ordered SrPd2Sb1.5As0.5 in P-4m2, #115
functional: r²SCAN
permittivity at 633 nm (ε1): -7.3
permittivity at 633 nm (ε2): 8.0

ScPt5Al2 in I4/mmm, #139
functional: r²SCAN
permittivity at 633 nm (ε1): 8.7
permittivity at 633 nm (ε2): 20

ScCu6Al in Pm-3
functional: r²SCAN
permittivity at 633 nm (ε1): 1.5
permittivity at 633 nm (ε2): 27

La2Pd6AuB in C2/m
functional: r²SCAN
permittivity at 633 nm (ε1): -0.89
permittivity at 633 nm (ε2): 17

LaNi2Zn2 in I4/mmm
functional: r²SCAN
permittivity at 633 nm (ε1): -4.0
permittivity at 633 nm (ε2): 22

ZnGa8Al6 in P-3
functional: r²SCAN
permittivity at 633 nm (ε1): -37
permittivity at 633 nm (ε2): 30

Ba3Pd2Bi3 in Cmcm, #63
functional: r2SCAN+rVV10
permittivity at 633 nm (ε1): 5.1
permittivity at 633 nm (ε2): 9.2

La2GaSn2 in C2/m, #12
functional: r²SCAN
permittivity at 633 nm (ε1): 7.4
permittivity at 633 nm (ε2): 22

Sr2Pt3ZnSi4 in P-4m2
functional: r²SCAN
permittivity at 633 nm (ε1): -8.0
permittivity at 633 nm (ε2): 13

Y2Pt2Bi in P4/mbm, #127
functional: r²SCAN
permittivity at 633 nm (ε1): -8.0
permittivity at 633 nm (ε2): 24

Sc3Ga4 in I4/mmm
functional: r²SCAN
permittivity at 633 nm (ε1): 0.68
permittivity at 633 nm (ε2): 15

Hf2NbCu in P4/mmm, #123
functional: r²SCAN
permittivity at 633 nm (ε1): -3.3
permittivity at 633 nm (ε2): 16

Au8Zn2Sb in C2/m, #12
functional: r²SCAN
permittivity at 633 nm (ε1): -17
permittivity at 633 nm (ε2): 19

Pd2Pt2Cu5 in P-1
functional: r²SCAN
permittivity at 633 nm (ε1): -9.8
permittivity at 633 nm (ε2): 21

BaZn2Ge2 in I4/mmm, #139
functional: r²SCAN
permittivity at 633 nm (ε1): -4.1
permittivity at 633 nm (ε2): 12

Nb6SnSb in Amm2, #38
functional: r²SCAN
permittivity at 633 nm (ε1): 2.2
permittivity at 633 nm (ε2): 25

SrMg9In3 in C2/m, #12
functional: r²SCAN
permittivity at 633 nm (ε1): -24
permittivity at 633 nm (ε2): 21

ordered Zr0.5Ti0.5Se2 in P2/m, #10
functional: r2SCAN+rVV10
permittivity at 633 nm (ε1): 0.92
permittivity at 633 nm (ε2): 17

Pd12Sn3Sb in P4/mmm, #123
functional: r²SCAN
permittivity at 633 nm (ε1): -8.7
permittivity at 633 nm (ε2): 34

Au8GaSi2 in C2/m, #12
functional: r²SCAN
permittivity at 633 nm (ε1): -21
permittivity at 633 nm (ε2): 21

Y2ZrRh2 in Immm, #71
functional: r²SCAN
permittivity at 633 nm (ε1): -2.3
permittivity at 633 nm (ε2): 21

Ca2AgGe in P4/mmm, #123
functional: r²SCAN
permittivity at 633 nm (ε1): -6.8
permittivity at 633 nm (ε2): 12

LaAu2Al in R-3m, #166
functional: r²SCAN
permittivity at 633 nm (ε1): -3.5
permittivity at 633 nm (ε2): 7.6

Ba2CaAu2 in P4/mbm, #127
functional: r²SCAN
permittivity at 633 nm (ε1): -7.6
permittivity at 633 nm (ε2): 9.0